First-principles data

r2SCAN ΔSCF predicts that the F_O–H_i complex in beta-Ga2O3 (C2/m) (charge 0, on the O site with 3 Ga at 1.84 to 1.94 Å, atom: Ga with 1 H at 1.61 Å, 3 O at 1.86 to 1.89 Å and 1 F at 2.08 Å, 1.6 Å from the defect) (remark: such values missed their lab check, which had only other elements) has a Ga 2p XPS chemical shift vs. the equivalent site in the defect-free crystal of -0.21 eV, a Ga 2p core-level binding energy shift relative to the average over Ga sites in the perfect crystal of -0.16 eV, an initial-state Ga 2p binding-energy shift with respect to the corresponding site in the pristine crystal of -0.05 eV and a ΔE_B(Ga 2p) due to final-state effects (vs. the same site in the pristine host) of -0.16 eV.